DFT results

Within r2SCAN+rVV10, PbZnCl4 in I4_1/amd is found to have a me* (∥ ab) of 0.92 m_0 and an effective mass of electrons along the crystallographic c axis of 2.6 m_0.
Within r2SCAN+rVV10, C30H26N4S4 in P-1 is found to have an electron effective mass at 14° from the normal to the bc plane of 2.5 m_0, an electron effective mass at 15° from [01−1] of 6.9 m_0 and an electron effective mass me* (20° off the b-axis) of 14 m_0.
Within r2SCAN+rVV10, Sr2HfS4 in Pbam is found to have an effective mass of electrons along the crystallographic c axis of 0.27 m_0, an electron effective mass along a of 1.5 m_0 and an electron effective mass me* along the b direction of 2.5 m_0.
CsBaSbF6 in P3 was studied in r²SCAN, where its me* (∥ ab) equals 3.0 m_0 and its effective mass of electrons along the crystallographic c axis equals 0.95 m_0.